{"compound": "reaction Al(C2H5)(Cp)* → Al(C2H5)* + (Cp)* on Al/Ru-terminated RuAl(110)", "method": "rev-vdW-DF2", "Al-C distance in the transition state (breaking bond) [Å]": 2.77, "magnitude of the transition state's imaginary frequency (rigid slab) [cm-1]": 125, "net Bader charge on the adsorbate in the transition state [e]": 0.29, "zero-point correction to the forward barrier [eV]": -0.02}
{"compound": "reaction Al(CH3)2BrCl* → Al(CH3)BrCl* + CH3* on Al-terminated D0₂₃-ZrAl3(110)", "method": "rev-vdW-DF2", "Al-C distance in the transition state (breaking bond) [Å]": 2.72, "magnitude of the transition state's imaginary frequency (rigid slab) [cm-1]": 95, "net Bader charge on the adsorbate in the transition state [e]": -0.98, "zero-point correction to the forward barrier [eV]": -0.01}